According to GGA-PBEsol, a freestanding sheet of ordered WS0.5Se1.5 (+3% uniaxial strain in its plane, at right angles to a shortest lattice vector, other dimensions held) (remark: doubtful) has a CBM depth below vacuum of 3.7 eV.

At the r²SCAN level, a sheet of GaTe (+1% biaxial strain in its plane) shows a CBM depth below vacuum of 3.8 eV.

According to PBE+D3(BJ), a sheet of GeS (-0.75% biaxial strain in its plane) has a CBM depth below vacuum of 3.3 eV.

At the GGA-PBE level, a freestanding sheet of H3OF shows a CBM depth below vacuum of 1.8 eV.

According to GGA-PBEsol, a freestanding sheet of HfNI has a CBM depth below vacuum of 4.1 eV.

According to r²SCAN, a sheet of Al4Se3S has a CBM depth below vacuum of 3.8 eV.

According to GGA-PBE, a freestanding sheet of Bi2S3 has a CBM depth below vacuum of 5.4 eV.

At the MS2 level, a freestanding sheet of SnSSe (+2.25% uniaxial strain in its plane, at right angles to a shortest lattice vector) shows a CBM depth below vacuum of 5.3 eV.

At the HSE level, a freestanding sheet of ZrS2 (-0.75% uniaxial strain along a shortest lattice vector) shows a CBM depth below vacuum of 5.1 eV.

According to rev-vdW-DF2, a freestanding sheet of SbNbC2 (on the lattice of SbVC2) (remark: doubtful) has a CBM depth below vacuum of 5.6 eV.

At the GGA-PBEsol level, a freestanding sheet of ordered InTe0.5Se0.5 (-1.5% biaxial strain in its plane) (remark: doubtful) shows a CBM depth below vacuum of 4.3 eV.

According to HSE, a sheet of Sb2Se3 (+1% biaxial strain in its plane) has a CBM depth below vacuum of 4.4 eV.

According to GGA-PBEsol, a freestanding sheet of CrPS4 has a CBM depth below vacuum of 5.0 eV.

At the rSCAN level, a freestanding sheet of ordered MoS0.5Se1.5 (remark: doubtful) shows a CBM depth below vacuum of 4.4 eV.

At the GGA-PBE level, a freestanding sheet of TlI (+1.5% biaxial strain in its plane) shows a CBM depth below vacuum of 2.6 eV.

At the optB88-vdW level, a freestanding sheet of Sc2SeTe2 (remark: doubtful) shows a CBM depth below vacuum of 4.4 eV.

At the PBE0@PBE level, a freestanding sheet of Sn3PbS2Se2 (+1.5% biaxial strain in its plane) (remark: doubtful) shows a CBM depth below vacuum of 2.8 eV.

According to GGA-PBE, a sheet of GaSe (+1% uniaxial strain along a shortest lattice vector) has a CBM depth below vacuum of 4.1 eV.

According to GGA-PBE, a freestanding sheet of In4AlGaS6 (on the lattice of In4AlGaSe6) (remark: doubtful) has a CBM depth below vacuum of 4.8 eV.

At the LAK level, a sheet of BiSb3S3Te3 (remark: doubtful) shows a CBM depth below vacuum of 3.9 eV.

According to DFT-LDA, a freestanding sheet of ordered ZrS0.5Se1.5 (on the lattice of Sn2SSe3) (remark: doubtful) has a CBM depth below vacuum of 5.5 eV.

At the WC level, a freestanding sheet of HfSe2 shows a CBM depth below vacuum of 5.0 eV.

At the r²SCAN level, a freestanding sheet of Ga2SbPSe6 (remark: doubtful) shows a CBM depth below vacuum of 4.4 eV.

At the HSE06@PBE level, a freestanding sheet of Sn2CO2 (+6% biaxial strain in its plane) shows a CBM depth below vacuum of 5.8 eV.